According to derived from diffusion Monte Carlo on cohesion (with LDA's fixed nodes) and from the RPA on formation and cohesion (on r2SCAN's orbitals), Ca3(TeO3)2Br2 [C2/m, no. 12] has a cohesive-energy deficit in the random-phase approximation (RPA) of 0.19 eV atom⁻¹.